Simulation summary

Calculations on Ba₃Zn₃Al [#12] with r2SCAN yield a N(EF) of 0.74 per eV per atom. Calculations on Sc₂Pd₃Ga [#164] with r2SCAN yield a N(EF) of 0.54 per eV per atom. With r2SCAN, we obtain for Cu₂Au [#62] a N(EF) of 0.30 per eV per atom. With r2SCAN, we obtain for La₂Pd₃Zn [#69] a N(EF) of 0.66 per eV per atom. Calculations on Ca₃Au₂In₃ [#189] with r2SCAN yield a N(EF) of 0.42 per eV per atom. Calculations on rhombohedral Cr₂Se₃ with r2SCAN yield a N(EF) of 0.031 per eV per atom. Calculations on Ba₈IrAg₂ [#12] with r²SCAN+rVV10 yield a N(EF) of 0.66 per eV per atom. With r2SCAN, we obtain for SrPdGaSn [#160] a N(EF) of 0.42 per eV per atom. Calculations on Pd₂TiGe [#139] with r2SCAN yield a N(EF) of 0.28 per eV per atom. With r2SCAN, we obtain for Ti₅NbRh₄ [#123] a N(EF) of 0.95 per eV per atom. With r2SCAN, we obtain for Pd₇As [#225] a N(EF) of 1.27 per eV per atom. Calculations on Zn₁₁In [#141] with r2SCAN yield a N(EF) of 0.23 per eV per atom. With r2SCAN, we obtain for La₃Mg₂Co [#65] a N(EF) of 0.92 per eV per atom. Calculations on La6Ge3TeSe2 [C2/m] with r²SCAN+rVV10 yield a N(EF) of 0.13 per eV per atom. Calculations on NiGaSb [#216] with r2SCAN yield a N(EF) of 0.34 per eV per atom. With r²SCAN+U+rVV10, we obtain for Ag₃MnBr₇ [#8] a N(EF) of 0.54 per eV per atom. With r2SCAN, we obtain for Ta₄VW₅ [#123] a N(EF) of 0.77 per eV per atom. Calculations on Sc₂NiGa₅ [#139] with r2SCAN yield a N(EF) of 0.35 per eV per atom. Calculations on MnPt₃ [#65] with r2SCAN yield a N(EF) of 0.80 per eV per atom. With r2SCAN, we obtain for Ta₃Ni₄ [#139] a N(EF) of 0.47 per eV per atom. Calculations on PdBi₄ [#125] with r²SCAN+rVV10 yield a N(EF) of 0.42 per eV per atom. Calculations on Pd6PtAg5 [Immm] with r2SCAN yield a N(EF) of 0.69 per eV per atom. With r²SCAN+rVV10, we obtain for Cu₂MgSbSe₄ [#121] a N(EF) of 0.44 per eV per atom. With r2SCAN, we obtain for ZrRh [#63] a N(EF) of 0.70 per eV per atom. Calculations on Pd₂CuAg [#160] with r2SCAN yield a N(EF) of 0.48 per eV per atom. With r2SCAN, we obtain for Hf₃Co₂IrGa₃ [#189] a N(EF) of 0.67 per eV per atom. Calculations on rock-salt ScP [Fm-3m] with r2SCAN yield a N(EF) of 0.10 per eV per atom. Calculations on SmCoGa₅ [#123] with r2SCAN yield a N(EF) of 0.26 per eV per atom. With r2SCAN, we obtain for PuGa [#71] a N(EF) of 1.24 per eV per atom. With r²SCAN+rVV10, we obtain for SnIr₂Te₆ [#12] a N(EF) of 0.40 per eV per atom. With r²SCAN+rVV10, we obtain for SnGeAsP [P3m1] a N(EF) of 0.028 per eV per atom. With r2SCAN, we obtain for VNi₂Pd [#139] a N(EF) of 0.68 per eV per atom.